Computed values

compound & system & method & remark & lg(r/s⁻¹) per free surface site, gas → TS, 1 Torr, 400 °C & lg(r/s⁻¹) per free surface site, gas → TS, 1 Torr, 600 °C & lg(r/s⁻¹) per free surface site, gas → TS, 1 Torr, 800 °C & lg(r/s⁻¹) per free surface site, gas → TS, 1 Torr, 1000 °C \\
\hline
H/Si(001)-(2×1) & reaction PH3(g) + H* → PH2* + H2(g) (exchange with a surface group; the two bonds swap partners) at a surface Si atom, in-plane supercell area 2.36 nm² & transition-state theory on r2SCAN+rVV10 & not checked against measurements & -11.5 & -8.1 & -5.9 & -4.4 \\